Computed values

Task: estimate the GGA-PBEsol result for Li2H2Zn2C2SeO7 (space group Cm, no. 8) (close pair).
Answer: E_int of the pair (< 0 for attraction) 0.015 eV

Q: What does r²SCAN+D3(BJ)-ATM give for Zn8AgSe9 (space group Cm, no. 8) (middle pair) (remark: doubtful)?
A: The E_int of the pair (< 0 for attraction) is -0.069 eV.

Task: estimate the GGA-PBEsol result for Ag4Bi2Sb2TeSe7 (space group P1) (close pair) (remark: doubtful: the reference from which the result counts may be unsound).
Answer: E_int of the pair (< 0 for attraction) 0.059 eV

Q: What does HSE give for Sr9Al8SnSi18 (space group C2/m) (far pair) (remark: doubtful: it includes the strain energy of another functional's geometry)?
A: The E_int of the pair (< 0 for attraction) is 0.131 eV.